DFT results

Q: What does OFR2 give for B2 FeCo?
A: The maximum local magnetic moment is 2.88 μB, the magnetization is 2.41 T, the magnitude of the spin polarisation of the Fermi-level density of states is 54 % and the energy of the lowest non-ferromagnetic order relative to the ferromagnetic state is 240 meV per magnetic atom.
When FeCo (Pm-3m) is measured, the ordered moment is 2.9 μB (for Fe) and the saturation magnetisation is 2.433 T (wairauite).

Q: What does r2SCAN give for YMnGe2 [Cmcm]?
A: The maximum local magnetic moment is 2.97 μB, the magnetization is 0.00 T, the magnitude of the spin polarisation of the Fermi-level density of states is 0.00 % and the energy of the lowest non-ferromagnetic order relative to the ferromagnetic state is -30 meV per magnetic atom.

Task: estimate the r²SCAN+U+rVV10 result for columbite nickel(II) niobate (remark: the magnetic order is undecided).
Answer: maximum local magnetic moment 1.70 μB, magnetization 0.23 T and energy of the lowest non-ferromagnetic order relative to the ferromagnetic state 0.0 meV per magnetic atom

Task: estimate the r2SCAN result for ordered inverse spinel Mg2MnO4.
Answer: maximum local magnetic moment 2.50 μB, magnetization 0.00 T and energy of the lowest non-ferromagnetic order relative to the ferromagnetic state -1 meV per magnetic atom

Task: estimate the r2SCAN result for Y2CoSiI2 [R3m] (remark: the magnetic order is undecided).
Answer: maximum local magnetic moment 0.67 μB, magnetization 0.04 T, magnitude of the spin polarisation of the Fermi-level density of states 54 % and energy of the lowest non-ferromagnetic order relative to the ferromagnetic state 0.0 meV per magnetic atom

Q: What does r2SCAN give for Y12Si24N43 [Cmm2] (remark: the magnetic order is undecided)?
A: The maximum local magnetic moment is 0.07 μB and the magnetization is 0.01 T.

Q: What does r2SCAN give for Cu2Ni2VW3O16 [P1] (remark: the magnetic order is undecided)?
A: The maximum local magnetic moment is 1.64 μB, the magnetization is 0.04 T, the magnitude of the spin polarisation of the Fermi-level density of states is 12 % and the energy of the lowest non-ferromagnetic order relative to the ferromagnetic state is -21.3 meV per magnetic atom.

Q: What does r2SCAN give for Sc6InGa [P-6m2]?
A: The maximum local magnetic moment is 0.45 μB, the magnetization is 0.25 T, the magnitude of the spin polarisation of the Fermi-level density of states is 78 % and the energy of the lowest non-ferromagnetic order relative to the ferromagnetic state is 12 meV per magnetic atom.

Task: estimate the r²SCAN+U result for K7Mo3O13 [P1] (remark: the magnetic order is undecided).
Answer: maximum local magnetic moment 0.92 μB, magnetization 0.03 T and energy of the lowest non-ferromagnetic order relative to the ferromagnetic state 0.0 meV per magnetic atom

Task: estimate the r2SCAN result for Ba3YCu4O8 [P4/mmm] (remark: the magnetic order is undecided).
Answer: maximum local magnetic moment 0.48 μB, magnetization 0.01 T, magnitude of the spin polarisation of the Fermi-level density of states 82 % and energy of the lowest non-ferromagnetic order relative to the ferromagnetic state -53 meV per magnetic atom

Task: estimate the r²SCAN+rVV10 result for Rb5Ce2GdS8 [C2/m] (remark: the magnetic order is undecided).
Answer: maximum local magnetic moment 6.98 μB, magnetization 0.17 T and energy of the lowest non-ferromagnetic order relative to the ferromagnetic state 0.0 meV per magnetic atom

Task: estimate the r2SCAN result for CoNi2Ir5 [P-4m2].
Answer: maximum local magnetic moment 1.91 μB, magnetization 0.00 T, magnitude of the spin polarisation of the Fermi-level density of states 0.00 % and energy of the lowest non-ferromagnetic order relative to the ferromagnetic state -12 meV per magnetic atom

Q: What does r2SCAN give for La23TcO25(O2)11F [Pm]?
A: The maximum local magnetic moment is 2.21 μB and the magnetization is 0.05 T.

Q: What does r2SCAN give for Sc5As2Se [P4/nmm] (remark: the magnetic order is undecided)?
A: The maximum local magnetic moment is 0.29 μB, the magnetization is 0.05 T, the magnitude of the spin polarisation of the Fermi-level density of states is 14 % and the energy of the lowest non-ferromagnetic order relative to the ferromagnetic state is 0.0 meV per magnetic atom.

Q: What does r2SCAN give for Ac2ThV2N6 [I4/mmm] (remark: the magnetic order is undecided)?
A: The maximum local magnetic moment is 0.14 μB, the magnetization is 0.00 T, the magnitude of the spin polarisation of the Fermi-level density of states is 0.00 % and the energy of the lowest non-ferromagnetic order relative to the ferromagnetic state is -2.8 meV per magnetic atom.

Task: estimate the r2SCAN result for KV5Se8 [C2/m] (remark: the magnetic order is undecided).
Answer: maximum local magnetic moment 1.84 μB, magnetization 0.08 T, magnitude of the spin polarisation of the Fermi-level density of states 89 % and energy of the lowest non-ferromagnetic order relative to the ferromagnetic state -8 meV per magnetic atom

Task: estimate the r2SCAN result for MnTiN2 [P4/mmm].
Answer: maximum local magnetic moment 3.33 μB, magnetization 0.00 T, magnitude of the spin polarisation of the Fermi-level density of states 0.00 % and energy of the lowest non-ferromagnetic order relative to the ferromagnetic state -39 meV per magnetic atom

Q: What does r2SCAN give for Cr2GeC (chromium germanium carbide) [Pmmn]?
A: The maximum local magnetic moment is 2.30 μB, the magnetization is 0.00 T, the magnitude of the spin polarisation of the Fermi-level density of states is 0.00 % and the energy of the lowest non-ferromagnetic order relative to the ferromagnetic state is -62 meV per magnetic atom.

Task: estimate the r2SCAN result for CuB2O4 [I-42d] (remark: the magnetic order is undecided).
Answer: maximum local magnetic moment 0.70 μB, magnetization 0.13 T and energy of the lowest non-ferromagnetic order relative to the ferromagnetic state -4 meV per magnetic atom

Q: What does r²SCAN+D4 give for IrTaF9 [P-1] (remark: the magnetic order is undecided)?
A: The maximum local magnetic moment is 0.44 μB, the magnetization is 0.08 T and the energy of the lowest non-ferromagnetic order relative to the ferromagnetic state is 0.0 meV per magnetic atom.

Q: What does r²SCANh give for Y11Ga20VO48 [C2] (remark: the magnetic order is undecided)?
A: The maximum local magnetic moment is 1.66 μB and the magnetization is 0.03 T.

Task: estimate the r²SCAN+U result for Sr2YFe3O8 [P4/mmm].
Answer: maximum local magnetic moment 3.83 μB, magnetization 0.00 T and energy of the lowest non-ferromagnetic order relative to the ferromagnetic state -279 meV per magnetic atom

Task: estimate the r2SCAN result for Fe6AlSb3 [P63/m].
Answer: maximum local magnetic moment 2.81 μB, magnetization 1.11 T, magnitude of the spin polarisation of the Fermi-level density of states 26 % and energy of the lowest non-ferromagnetic order relative to the ferromagnetic state 60 meV per magnetic atom

Q: What does r2SCAN give for UNTe [P4/nmm] (remark: the magnetic order is undecided)?
A: The maximum local magnetic moment is 1.13 μB, the magnetization is 0.18 T, the magnitude of the spin polarisation of the Fermi-level density of states is 98 % and the energy of the lowest non-ferromagnetic order relative to the ferromagnetic state is 3 meV per magnetic atom.